| Crystal | Symmetry | Functional | Result |
|---|---|---|---|
| rhombohedral GaTiV2O6 | R3, rhombohedral | r2SCAN + SOC | Ti orbital moment for magnetization along the c axis -0.001 Bohr magnetons; mL(Ti) with spins along the a direction -0.003 Bohr magnetons |
| tetragonal RaGa2Po4 | I422, tetragonal | r2SCAN+rVV10 shifted to the HSE06 gap | n⊥c (λ = 589 nm) 3.84; nc(589 nm) 4.70 |
| monoclinic Rb2TiI4Cl2 | C2/m, monoclinic | r2SCAN+rVV10 | mean Bader charge on rubidium atoms 0.85 e; mean Bader charge on titanium atoms 1.88 e; mean Bader charge on iodine atoms -0.57 e; mean Bader charge on chlorine atoms -0.66 e |
| CaSc | P4/nmm | r2SCAN meta-GGA | colour parameter L* 85; CIELAB a* -5; CIELAB b* 19; C* 20 |
| monoclinic C2H8N6NiS2 | P21/c, monoclinic | r2SCAN+rVV10 | mean Ni Bader volume 12.8 Å3; mean C Bader volume 6.3 Å3; mean N Bader volume 14.1 Å3; mean H Bader volume 3.1 Å3; mean S Bader volume 25.0 Å3 |
| rhombohedral Pt3Zn3Ga | R-3m, rhombohedral | r2SCAN meta-GGA | width of the hyperbolic region 0.00 eV; ⟨ε2^inter⟩ (800–2500 nm) 56 |
| monoclinic Ca8Mg2Au | C2/m, monoclinic | r2SCAN meta-GGA | main component Vzz of the EFG tensor at Mg -0.50 ×10²¹ V/m²; (Vxx − Vyy)/Vzz at the Mg site 0.32; size of the Mg NMR quadrupolar coupling CQ 2.38 MHz; highest nuclear quadrupole resonance frequency of magnesium 0.701 MHz |
| hexagonal TlNpO2(CO3) | P63/mmc, hexagonal | r2SCAN meta-GGA | C–O nearest-neighbor distance 1.28 Å; Np–O nearest-neighbor distance 1.82 Å; Tl–O nearest-neighbor distance 3.08 Å |
| monoclinic Zr2Ni2Ge | C2/c, monoclinic | r2SCAN meta-GGA | ρλ along the worst axis 18.8 ×10⁻¹⁶ Ω m² |
| tetragonal SrMg2PtGa | I4mm, tetragonal | r2SCAN meta-GGA | per-atom electron population of the occupied Pt(5d) states 9.4; occupied Pt 5d band center relative to the Fermi level -3.14 eV; per-atom electron population of the occupied Ga(4s) states 1.6; occupied Ga 4s band center relative to the Fermi level -6.19 eV; per-atom electron population of the occupied Ga(4p) states 3.1; occupied Ga 4p band center relative to the Fermi level -1.90 eV |
| orthorhombic Ba2Mg3Zn4 | Cmce, orthorhombic | r2SCAN meta-GGA | absorptive part of the interband relative permittivity at 3 eV 8.7; absorptive part of the interband relative permittivity at 5 eV 2.6 |
| hexagonal HfNi5 | P6/mmm, hexagonal | r2SCAN meta-GGA | main component Vzz of the EFG tensor at Hf 25.7 ×10²¹ V/m²; (Vxx − Vyy)/Vzz at the Hf site 0.00; size of the Hf NMR quadrupolar coupling CQ 2098 MHz; highest nuclear quadrupole resonance frequency of hafnium 450 MHz |
| tetragonal Gd2RuOsP2O2 | P-4m2, tetragonal | r2SCAN meta-GGA | net spin moment 0.0 μB per atom |
| V2Mo3Al | C2/m | r2SCAN meta-GGA | real part of the dielectric function at 633 nm 1.2; ε″(633 nm) 30 |
| monoclinic K2Cu2US4 | C2/m, monoclinic | r2SCAN meta-GGA | electron effective mass along the b axis 5.3 m₀ |
| cubic TiPtAuAl | F-43m, cubic | r2SCAN meta-GGA | per-atom electron population of the occupied Ti(3d) states 2.9; occupied Ti 3d band center relative to the Fermi level -2.45 eV; per-atom electron population of the occupied Pt(5d) states 9.0; occupied Pt 5d band center relative to the Fermi level -3.90 eV; per-atom electron population of the occupied Au(5d) states 9.6; occupied Au 5d band center relative to the Fermi level -5.65 eV |